First-principles data

YbAgGe [P-62m] was studied in BEEF-vdW, where its magnetic moment equals 0.00 μB per atom.
Within r²SCANh, Pb3O4 [P42/mbc] is found to have a calculated least direct gap of 2.24 eV.